DFT results

Formula  Symmetry  Case  Theory  Result  measured
YCu2O4  I4_1/a  -  r2SCAN+U  shear elastic modulus 72 GPa; Young modulus 191 GPa  -
LaPt2B  P6_222  -  r²SCAN  formation energy per atom -1.00 eV per atom  -
Ir2Si3  P21/m  -  r²SCAN  formation energy per atom -0.61 eV per atom  -
LaC2  Immm  (120) slab  r2SCAN+rVV10  surface energy 1.23 J/m^2  -
MgSnVO3F3  P2_1/c  -  HSE06  calculated bandgap 2.85 eV  -
CsScTe2  R-3m  (10-14) slab  r2SCAN+rVV10  surface energy 0.32 J/m^2  -
Cs3BaBi4O12  Im-3m  -  G0W0 from r2SCAN  quasiparticle band narrowing at the Fermi energy (G₀W₀ on top of r²SCAN) -22 %; r2SCAN+G0W0 occupied QP bandwidth 12.06 eV; G_0W_0(r²SCAN) QP spectral weight Z at the Fermi energy 0.60  -
BaPbLuTaO6  R3  (11-20) surface  r²SCAN  surface energy 1.27 J/m^2  -
Rb3TlRe4Te10  R3  -  r2SCAN+rVV10  formation energy per atom -0.46 eV per atom  -
Ca3NiN  Cmcm  -  r2SCAN, from the Fermi surface  ⟨ħω_p⟩ 3.26 eV  -
WNF  P63mc  -  r2SCAN+rVV10  magnetization M 0.00 μB per atom  -
TiNb2  P-3m1  (10-11) surface  r2SCAN+rVV10  surface energy 2.56 J/m^2  -
NiO  P-3m1  -  r2SCAN+U  formation energy per atom -1.03 eV per atom  NiO (bunsenite, Fm-3m): formation enthalpy = -240.6 kJ/mol (298 K)
TlBiTe2  R-3m  -  rev-vdW-DF2  magnetization M 0.00 μB per atom  -
Ag2InAlSe4  I-4  -  r²SCAN  density ρ 5.32 g/cm³; cohesion energy 3.37 eV per atom  -
Pt2SnS6  P-3m1  -  r2SCAN+rVV10  incompressibility 45 GPa  -